First-principles data

crystal, symmetry, case, method, result
CdHgS2, R3m, "(11-20) surface, 8.4 Å film", PBEsol, E_vac − E_CBM 4.79 eV
WMoSi4, Cmme, "neutral W vacancy, 36-atom cell", PBEsol, average nearest-neighbor outward relaxation at the defect site -0.043 Å; largest host-atom relaxation distance 0.080 Å